{"formula": "rutile SnO2", "sg": "P42/mnm", "case": "In on Sn's site next to N on O's site, charge +3, spin 1/2, about C1 symmetry, nucleus: Sn with 6 O at 2.02 to 2.35 Å, 3.38 Å from the atom with the most spin", "xc": "HSE", "remark": "the isotropic part lacks core polarization", "Fermi contact term of the ¹¹⁹Sn hyperfine interaction [MHz]": -36.2, "anisotropic ¹¹⁹Sn hyperfine coupling constant b (A∥ = a + 2b) [MHz]": -2.58}